Task: estimate the GGA-PBEsol result for a W-on-Cr substitution (WCr) in CrTiHf₂N₄ [I-4m2] (1-in-4 replacement).
Answer: substitutional energy 0.78 eV

Task: estimate the DFT-LDA result for a neutral Al interstitial in RuAl5 [I4/mcm] (24-atom cell, Ru-rich) (remark: doubtful: it includes the strain energy of another functional's geometry).
Answer: formation energy 1.11 eV

Q: What does HSE06 hybrid DFT give for a Si-on-Al substitution (SiAl) (12-fold site) in Al₃C [R-3m] (1-in-21 replacement) (remark: doubtful: it includes the strain energy of another functional's geometry)?
A: The substitutional energy is 0.29 eV.

Task: estimate the GGA-PBEsol result for an IrScLiSb(110) slab [F-43m] (t_film = 11.3 Å).
Answer: computed Eg 0.00 eV

Task: estimate the GGA-PBEsol result for a neutral Pt monovacancy (VPt) (next to 4 Pd and 8 Pt) in Ag₂PdPt₅ [C2/m] (32-site supercell, all Δμ = 0 relative to the elemental phases).
Answer: formation energy 1.21 eV

Task: estimate the HSE06 hybrid DFT result for a Se-on-O substitution (SeO) (site 3 of 4) in La₂Be₂O₅ [C2/c] (1-in-20 replacement).
Answer: lattice constant a 7.664 Å, unit-cell parameter b 7.379 Å, unit-cell parameter c 7.760 Å, ⟨dNN⟩ (dopant site, 2-fold coordination) 2.223 Å and per-atom volume change ΔV/V0 7.367 %

Task: estimate the mBEEF result for In₄Cu₂Au [C2/m] (remark: doubtful: it includes the strain energy of another functional's geometry).
Answer: enthalpy of formation -0.16 eV per atom

Q: What does optB86b-vdW give for a FeB-type HfSi(001) slab (t_film = 10.4 Å) (remark: doubtful: it includes the strain energy of another functional's geometry)?
A: The surface formation energy is 2.62 J/m2.

Task: estimate the r2SCAN meta-GGA result for a Bi-on-Nb substitution (BiNb) in rock-salt NbC (1-in-16 replacement).
Answer: substitutional energy 7.44 eV

Q: What does optB88-vdW give for a free-standing 2D crystal of InLiI₄O₁₂ [P-1] (thickness 1 layer)?
A: The electron affinity (EA) is 3.96 eV.

Q: What does GGA-PBEsol give for Pd₃Se₄ [C2/m]?
A: The ΘD (elastic) is 228.1 K.

Q: What does PBEsol+SOC give for Mo substituting for Nb in Ba2AlNbO6 [Fm-3m] (1 in 4)?
A: The cell spin magnetic moment is 0.994 μB, the largest local magnetic moment (spin contribution) is 0.712 μB and the largest orbital moment magnitude on any atom is 0.337 μB.

Task: estimate the GGA-PBEsol result for a PdIr₂Cr(10-10) slab [R-3m] (t_film = 7.7 Å).
Answer: workfunction 4.97 eV

Task: estimate the r²SCAN+rVV10 result for a neutral Pt-on-Si antisite defect (PtSi) (next to 3 Ir, 1 Pt and 5 Zr) in PtIrZr₂Si₂ [Pmn2₁] (24-site supercell, all Δμ = 0 relative to the elemental phases).
Answer: formation energy 1.67 eV

Q: What does PBEsol+D3(BJ) give for a Sn-on-Ga substitution (SnGa) (next to 2 As and 2 P) in Ga₃PAs₂ [C222] (4.17% Sn-doped)?
A: The computed widest band gap in the vicinity of the Fermi level is 0.679 eV and the computed gap between the highest occupied and lowest unoccupied levels is 0.000 eV.

Q: What does r²SCAN+SOC give for Mo₂V₃ZrN₆ [P3m1]?
A: The density of states within about 0.4 eV of the Fermi energy is 0.516 states/eV per atom.

Q: What does HSEsol give for the (100) surface of TiAg4 [I4/m] (16.1 Å film) (remark: doubtful: it includes the strain energy of another functional's geometry)?
A: The surface formation energy is 1.78 J/m2.

Q: What does SG4 give for CdZn₂CuTi₂MgSi₂ [Amm2]?
A: The computed Eg is 0.00 eV.

Q: What does HISS give for In₆NAs₅ [Cm]?
A: The computed gap between the highest occupied and lowest unoccupied levels is 0.178 eV.

Q: What does OFR2 give for the (100) surface of IrPtNi2Al4 [I4mm] (8.1 Å film) (remark: doubtful: it includes the strain energy of another functional's geometry)?
A: The surface formation energy is 1.65 J/m2.

Task: estimate the r2SCAN meta-GGA result for a neutral Ca monovacancy (VCa) in GaZn₇Ca₂ [P-4m2] (30-site supercell, all Δμ = 0 relative to the elemental phases).
Answer: formation energy 3.22 eV

Q: What does mBEEF give for a GeSiC(110) slab [I4₁md] (t_film = 4.7 Å) (remark: doubtful: it includes the strain energy of another functional's geometry)?
A: The surface formation energy is 1.03 J/m2.

Q: What does r²SCAN+D3(BJ) give for rhombohedral BiI₃?
A: The G_Hill is 6.36 GPa, the Young's modulus E in the Hill approximation is 15.94 GPa, the c11 is 23.51 GPa, the c12 is 7.39 GPa, the c13 is 4.92 GPa and the c33 is 17.08 GPa.

Q: What does rVV10 give for MnTe2S6 [C2/m] (remark: without LO-TO splitting)?
A: The highest-frequency Γ mode without LO–TO splitting is 328 1/cm.

Q: What does SOGGA give for Ca2CdAuZn4 [Pm]?
A: The density of states within about 0.4 eV of the Fermi energy is 0.515 states/eV per atom.

Q: What does vdW-DF-cx give for Hf2Te3 [R-3]?
A: The density of states within about 0.2 eV of the Fermi energy is 0.446 states/eV per atom.

Task: estimate the r²SCAN+D3(BJ)-ATM result for a Li-on-Mg substitution (LiMg) (next to 1 Cu, 9 Mg and 2 Y) in CuYMg₁₁ [C2/m] (9.09% Li-doped).
Answer: density of states within about 0.4 eV of the Fermi energy 0.468 states/eV per atom

Q: What does HISS give for ordered Zr₀.₅Ti₂.₅GaC [Amm2]?
A: The density of states within about 0.4 eV of the Fermi energy is 0.426 states/eV per atom and the Ti₃GaC–Zr₃GaC mixing energy (Cmcm endmembers as reference) is 19.91 meV/atom.

Task: estimate the r2SCAN meta-GGA result for a Nb₂CN(11-20) slab [P6₃/mmc] (t_film = 4.7 Å).
Answer: density of states within about 0.2 eV of the Fermi energy 0.508 states/eV per atom

Task: estimate the r2SCAN meta-GGA result for Hg substituting for Ag (5-fold site) in Ag2Mo2O7 [P-1] (1 in 8).
Answer: largest local magnetic moment (spin contribution) 0.133 μB

Task: estimate the rev-vdW-DF2 result for a free-standing 2D crystal of LaOAt [P4/nmm] (thickness 1 layer).
Answer: enthalpy of formation -2.89 eV per atom

Q: What does HSE06 hybrid DFT give for an Al₃Cu₃Ir₂(11-20) slab [P3m1] (t_film = 10.4 Å)?
A: The workfunction is 4.65 eV.